Simulation summary

In experiments on O3SrTi (Pm-3m), the formation enthalpy is -1672.4 kJ/mol (298 K).
Q: What does r²SCANh give for O$_{3}$SrTi (R$\bar{3}$, rhombohedral)?
A: The ΔE$_{f}$ is -3.4 eV per atom.

Q: What does r²SCAN+U give for YMnOsO6 (P312)?
A: The ΔE$_{f}$ is -2.2 eV per atom.

Q: What does DFT (r2SCAN) give for C$_{8}$Ge$_{2}$Ta$_{5}$W$_{5}$ (R3m, rhombohedral)?
A: The ΔE$_{f}$ is -0.3 eV per atom.

As measured, IRb (B1, Fm-3m) has a formation enthalpy of -333.9 kJ/mol (298.15 K).
Task: estimate the DFT-PBE result for IRb (I4/mmm, tetragonal).
Answer: ΔE$_{f}$ -1.5 eV per atom

Q: What does DFT (r2SCAN) give for ordered Mg$_{1.5}$Cd$_{1.5}$Bi$_{2}$ (P$\bar{4}$m2, tetragonal)?
A: The ΔE$_{f}$ is -0.1 eV per atom.

Task: estimate the DFT (r2SCAN) result for CaLa$_{3}$Ni$_{4}$O$_{12}$ (Im$\bar{3}$, cubic).
Answer: ΔE$_{f}$ -2.3 eV per atom

Q: What does DFT (r2SCAN) give for AlB$_{2}$Cr$_{3}$ (Pmmn, orthorhombic)?
A: The ΔE$_{f}$ is -0.3 eV per atom.

Q: What does DFT (r2SCAN) give for MoNbO$_{4}$ (I4$_{1}$md, tetragonal)?
A: The ΔE$_{f}$ is -2.4 eV per atom.

Task: estimate the DFT (r2SCAN) result for CoSiSr (P4/nmm, tetragonal).
Answer: ΔE$_{f}$ -0.4 eV per atom

Q: What does DFT (r2SCAN) give for Li$_{4}$N$_{10}$Re$_{5}$ (Cm, monoclinic)?
A: The ΔE$_{f}$ is -0.5 eV per atom.

Task: estimate the r²SCAN+U result for F$_{6}$RaV$_{2}$ (P6$_{3}$/mmc, hexagonal).
Answer: ΔE$_{f}$ -3.3 eV per atom

Q: What does DFT-PBE give for ordered Mg$_{0.8}$Cd$_{0.2}$S (C2/m, monoclinic)?
A: The ΔE$_{f}$ is -1.2 eV per atom.